DFT results

ZnIr2Hf [No. 225] | LDA+SOC (remark: doubtful) | density of states within about 0.4 eV of the Fermi level 0.188 states/eV per atom
NbZr4HfN6 [No. 156], P dopant on a N site (site 6 of 6), 1 in 18 | r2SCAN+SOC | density of states within about 0.4 eV of the Fermi level 0.327 states/eV per atom